Calculated properties

Crystal & Case & Method & Remark & Result \\
\hline
hydroxylated wurtzite ZnO(10$\bar{1}$0) slab with surface densities of 3.0 terminal OH, 3.0 bridging OH and 3.0 H$_{2}$O per nm² & surface O atom (bonded to H and Zn, and to Hf of the adsorbate; donating an H bond to O; 0.1 Å below the adsorbate-free surface's top heavy atom) beside the adsorbed product of the step O-H* + Hf(NMe2)4 → O-Hf(NMe2)3* + HNMe2, adsorbate coverage of 0.75 per nm² & r²SCAN+rVV10 & the product may have lower forms & bond length O-H 0.99 Å; bond length O-Zn 1.94 Å; bond length O-Hf (to the adsorbate) 2.11 Å; hydrogen-bond length from H to its acceptor (donated to O) 1.72 Å \\
(2×1)-reconstructed Si(100) surface with each dimer atom capped by one F & O atom (in C5H2F6O2; bonded to H and C; donating an H bond to O) of reacted hexafluoroacetylacetone (enol) (inserted into a surface Si-Si bond), adsorbate coverage of 0.85 per nm² & r²SCAN+rVV10 & other products may be lower & bond length O-H 0.97 Å; bond length O-C 1.33 Å; hydrogen-bond length from H to its acceptor (donated to O) 2.00 Å; height above the adsorbate-free surface's top heavy atom 2.0 Å \\
surface-hydroxylated (0001) α-Al$_{2}$O$_{3}$ (areal density of bridging OH = 15.3 nm⁻²) & surface O atom (bonded to H and 2 Al, and to Ta of the adsorbate; donating 2 H bonds to O; 0.2 Å above the adsorbate-free surface's top heavy atom) beside intact adsorbed Ta(NtBu)(NMe2)3, adsorbate coverage of 0.73 per nm² & r²SCAN+rVV10 & - & bond length O-H 0.98 Å; shortest bond length O-Al 1.88 Å; longest bond length O-Al 2.11 Å; bond length O-Ta (to the adsorbate) 2.60 Å; shortest hydrogen-bond length from H to its acceptor (donated to O) 2.03 Å \\
hydroxylated β-Ga2O3(010), with 5.8 terminal OH and 5.8 bridging OH per nm² & surface O atom (bonded to H, and to O of the adsorbate; 0.2 Å above the adsorbate-free surface's top heavy atom) beside reacted atomic O (turned into HO2 (with OH from the slab, on Ga)), coverage 0.73 per nm² & r²SCAN+rVV10 & other products may be lower & bond length O-H 0.97 Å; bond length O-O (to the adsorbate) 1.46 Å \\
Si0.5Ge0.5(100)-(2×1), with one Cl on each dimer atom & O atom (in OH; bonded to H, and to Si of the surface) of reacted H2O2 (split into 2 × OH (on Si)), coverage 0.82 per nm² & r²SCAN+rVV10 & one random arrangement of the alloy; other products may be lower & bond length O-H 0.96 Å; bond length O-Si (to the surface) 1.66 Å; height above the adsorbate-free surface's top heavy atom -0.1 Å \\
hydroxylated monoclinic ZrO2(-111), with 4.5 bridging OH per nm² & surface O atom (bonded to H and 2 Zr; donating an H bond to O; 0.3 Å below the adsorbate-free surface's top heavy atom) beside intact adsorbed SiMe3(OEt), coverage 0.75 per nm² & r²SCAN+rVV10 & a bond of the surface opens & bond length O-H 0.96 Å; shortest bond length O-Zr 2.19 Å; longest bond length O-Zr 2.36 Å; hydrogen-bond length from H to its acceptor (donated to O) 2.04 Å \\
(101) face of alpha-cristobalite SiO$_{2}$ carrying 4.9 hydroxyls per square nanometre as single silanols & surface O atom (bonded to H and Si, and to Ru of the adsorbate; 0.3 Å below the adsorbate-free surface's top heavy atom) beside the adsorbed product of the step O-Ru(C5H5)* + H2O → O-Ru(OH)* + CpH (earlier: RuCp2 binds at O-H and loses Cp as CpH), adsorbate coverage of 0.61 per nm² & r²SCAN+rVV10 & another spin state is lower; the product may have lower forms & bond length O-H 0.97 Å; bond length O-Si 1.67 Å; bond length O-Ru (to the adsorbate) 2.15 Å \\
Ge(100)-(2×1) slab with one OH at the same end of every dimer in a row and one H at the opposite end & surface O atom (bonded to H and Ge, and to In of the adsorbate; 0.1 Å below the adsorbate-free surface's top heavy atom) beside the adsorbed product of the step O-H* + InMe3 → O-InMe2* + CH4, adsorbate coverage of 0.78 per nm² & r²SCAN+rVV10 & the product may have lower forms & bond length O-H 0.96 Å; bond length O-Ge 1.86 Å; bond length O-In (to the adsorbate) 2.37 Å \\